When trigonal InNi8CuSn2 intermetallic in P3m1 is calculated with LDA, the density of states within about 0.4 eV of the Fermi energy is 0.871 states/eV per atom.

We ran PBEsol on monoclinic copper tin antimonide (CuSn2Sb3) in Cc (external pressure of 2 GPa) and found that its density of states within about 0.4 eV of the Fermi energy is 0.164 states/eV per atom.